First-principles data

Calculations on Al-site Si (SiAl) (site 2 of 3) in GaAl5Sb6 (gallium aluminum antimonide) [Pmm2, no. 25] (1 in 10) with HSE06 yield a calculated maximum bandgap in the neighbourhood of the Fermi energy of 0.874 eV and a calculated electronic gap between occupied and empty levels of 0.000 eV. With DD-r²SCANH, we obtain for La-site Pb (PbLa) (site 1 of 2) in cubic La2O3 [Ia-3, no. 206] (1 in 16) a calculated maximum bandgap in the neighbourhood of the Fermi energy of 2.698 eV, a calculated electronic gap between occupied and empty levels of 1.881 eV, a total magnetization of the cell of 1 μB and a maximum site-projected spin moment of 0.256 μB. Measurements on La2O3 (C-form, Ia-3) find an optical gap of 5.6 eV (film, onset of strong absorption, UV absorption edge). Calculations on MgCd3Zn2O6 (magnesium cadmium zinc oxide) [Cm, no. 8] with HSE06 yield a calculated maximum bandgap in the neighbourhood of the Fermi energy of 1.825 eV and a calculated electronic gap between occupied and empty levels of 1.825 eV. With rMS-RPBEl, we obtain for a neutral Sb vacancy (VSb) in Al5P4Sb [I-4, no. 82] (40-atom cell) a calculated maximum bandgap in the neighbourhood of the Fermi energy of 0.881 eV and a calculated electronic gap between occupied and empty levels of 0.539 eV. With optPBE-vdW, we obtain for a neutral I vacancy (VI) (site 1 of 4) in I [C2, no. 5] (24-atom cell) a calculated maximum bandgap in the neighbourhood of the Fermi energy of 0.320 eV and a calculated electronic gap between occupied and empty levels of 0.028 eV. As measured, undoped I (phase not stated) has a band gap of 1.3 eV (approximate). Calculations on Ga-site In (InGa) (site 3 of 3) in Ga5AlN5As [P3, no. 143] (20% In) with DD-RSH-CAM+SOC yield a calculated maximum bandgap in the neighbourhood of the Fermi energy of 2.308 eV and a calculated electronic gap between occupied and empty levels of 2.308 eV. With HSE06, we obtain for a neutral N vacancy (VN) (next to 3 Al and 1 In) in Sc3In2Al3N8 (scandium indium aluminum nitride) [P3m1, no. 156] (48-atom cell) a calculated maximum bandgap in the neighbourhood of the Fermi energy of 1.846 eV, a calculated electronic gap between occupied and empty levels of 0.000 eV, a total magnetization of the cell of 1 μB and a maximum site-projected spin moment of 0.051 μB. Calculations on CsNbCl6 [R-3m] with LDA yield a calculated maximum bandgap in the neighbourhood of the Fermi energy of 1.962 eV and a calculated electronic gap between occupied and empty levels of 1.962 eV. Calculations on a neutral O vacancy (next to 1 Ge and 3 Zn) in Zn4SnGeO8 [C2/m] (28-atom cell) with TPSSh yield a calculated maximum bandgap in the neighbourhood of the Fermi energy of 1.822 eV and a calculated electronic gap between occupied and empty levels of 1.822 eV. Calculations on a neutral Cd vacancy in Cd4OF6 [P42/nmc] (44-atom cell) with HSE06 (remark: doubtful) yield a calculated maximum bandgap in the neighbourhood of the Fermi energy of 1.966 eV. Calculations on B-site Ga (GaB) in LiCa4B3N6 [Im-3m, no. 229] (1 in 6) with B1WC yield a calculated maximum bandgap in the neighbourhood of the Fermi energy of 2.849 eV and a calculated electronic gap between occupied and empty levels of 2.849 eV. With HSE06, we obtain for Ag11SnP4Se16 [Cm] a calculated maximum bandgap in the neighbourhood of the Fermi energy of 0.719 eV and a calculated electronic gap between occupied and empty levels of 0.000 eV. Calculations on Ge-site B (BGe) in ZnAl2GeN4 [I-42m, no. 121] (1 in 5) with HSE06 yield a calculated maximum bandgap in the neighbourhood of the Fermi energy of 3.717 eV, a calculated electronic gap between occupied and empty levels of 0.000 eV, a total magnetization of the cell of 1 μB and a maximum site-projected spin moment of 0.135 μB. Calculations on a neutral K vacancy (VK) (site 1 of 2) in K2SrThS4 (potassium strontium thorium sulfide) [P2/m, no. 10] (48-atom cell) with r²SCAN+rVV10 yield a calculated maximum bandgap in the neighbourhood of the Fermi energy of 2.889 eV and a calculated electronic gap between occupied and empty levels of 0.000 eV. Calculations on In substituting for Zn in Mg2HgZnTe4 [P-4m2] (1 in 4) with BLYP yield a calculated maximum bandgap in the neighbourhood of the Fermi energy of 0.911 eV and a calculated electronic gap between occupied and empty levels of 0.000 eV. With HSE06, we obtain for HgZn3S3Se [P3m1, no. 156] a calculated maximum bandgap in the neighbourhood of the Fermi energy of 1.436 eV and a calculated electronic gap between occupied and empty levels of 1.436 eV. Calculations on In-site Cd (CdIn) (site 1 of 2) in In2Ga2SeTe3 [P3m1, no. 156] (1 in 8) with OFR2 (remark: doubtful: the moment doesn't fit the electron count, so bands are partly filled on this k-mesh) yield a calculated maximum bandgap in the neighbourhood of the Fermi energy of 0.321 eV and a calculated electronic gap between occupied and empty levels of 0.000 eV. Calculations on Mo substituting for Ga in zinc-blende GaAs [F-43m] (1 in 16) with DD-RSH-CAM yield a calculated maximum bandgap in the neighbourhood of the Fermi energy of 0.802 eV, a calculated electronic gap between occupied and empty levels of 0.000 eV, a total magnetization of the cell of 1 μB and a maximum site-projected spin moment of 0.999 μB. As measured, undoped GaAs (F-43m) has a band gap of 1.43 eV (bulk). Calculations on S-site Te (TeS) in Ba4SSe3 [Pmmm, no. 47] (1 in 4) with HSE06 yield a calculated maximum bandgap in the neighbourhood of the Fermi energy of 2.775 eV and a calculated electronic gap between occupied and empty levels of 2.775 eV. With HSE06+D3(BJ), we obtain for Cl substituting for O (site 3 of 6) in CdSn3Zn2O6 [Pm] (1 in 12) a calculated maximum bandgap in the neighbourhood of the Fermi energy of 0.598 eV and a calculated electronic gap between occupied and empty levels of 0.000 eV. With HSE06, we obtain for Al2AsSb [Pmc2_1, no. 26] a calculated maximum bandgap in the neighbourhood of the Fermi energy of 1.567 eV and a calculated electronic gap between occupied and empty levels of 1.567 eV. Calculations on Ga substituting for Cd (next to 1 S and 3 Te) in Cd3Zn5S2Te6 [Cm] (1 in 6) with PBEsol yield a calculated maximum bandgap in the neighbourhood of the Fermi energy of 0.431 eV and a calculated electronic gap between occupied and empty levels of 0.000 eV. Calculations on a neutral native Ag interstitial (Ag_i) in Ag5F3Br2 [C2/m, no. 12] (30-atom cell) with HSE06 yield a calculated maximum bandgap in the neighbourhood of the Fermi energy of 0.787 eV and a calculated electronic gap between occupied and empty levels of 0.000 eV. Calculations on a neutral N vacancy (VN) in K2NaCoN6O12 [Fm-3, no. 202] (44-atom cell) with sX-LDA yield a calculated maximum bandgap in the neighbourhood of the Fermi energy of 3.013 eV, a calculated electronic gap between occupied and empty levels of 3.013 eV, a total magnetization of the cell of 1 μB and a maximum site-projected spin moment of 0.598 μB. Calculations on Ga2SSe2 [I4_1md, no. 109] with r²SCAN+rVV10 yield a calculated maximum bandgap in the neighbourhood of the Fermi energy of 2.343 eV and a calculated electronic gap between occupied and empty levels of 2.343 eV. With r²SCAN0, we obtain for a neutral Mg-on-Zn antisite defect (MgZn) (site 1 of 2) in MgCdZn6O8 (magnesium cadmium zinc oxide) [P3m1, no. 156] (32-atom cell) a calculated maximum bandgap in the neighbourhood of the Fermi energy of 3.592 eV and a calculated electronic gap between occupied and empty levels of 3.592 eV. Calculations on Pb3S2Se [C2/c] with HSE06 yield a calculated maximum bandgap in the neighbourhood of the Fermi energy of 0.839 eV and a calculated electronic gap between occupied and empty levels of 0.839 eV. Calculations on O-site Si (SiO) in ilmenite-type LiNbO3 [R-3, no. 148] (1 in 24) with HSE06 yield a calculated maximum bandgap in the neighbourhood of the Fermi energy of 2.765 eV and a calculated electronic gap between occupied and empty levels of 1.744 eV. When undoped LiNbO3 (R3c) is measured, the optical gap is 3.68 eV (direct, stoichiometric composition). Calculations on La substituting for Lu in Lu2Sn2O7 [Fd-3m] (1 in 8) with HSE06 yield a calculated maximum bandgap in the neighbourhood of the Fermi energy of 4.413 eV and a calculated electronic gap between occupied and empty levels of 4.413 eV. Calculations on N-site As (AsN) in Ga4Al2N3P3 [R3, no. 146] (1 in 6) with HSE06 yield a calculated maximum bandgap in the neighbourhood of the Fermi energy of 0.352 eV and a calculated electronic gap between occupied and empty levels of 0.352 eV. With PBE0-1/3, we obtain for AcZnPO [R-3m] a calculated maximum bandgap in the neighbourhood of the Fermi energy of 3.009 eV and a calculated electronic gap between occupied and empty levels of 3.009 eV. With PBEsol+D3(BJ), we obtain for a neutral native Ga interstitial (Ga_i) in GaAlPSb [P-4m2, no. 115] (32-atom cell) a calculated maximum bandgap in the neighbourhood of the Fermi energy of 0.275 eV and a calculated electronic gap between occupied and empty levels of 0.000 eV.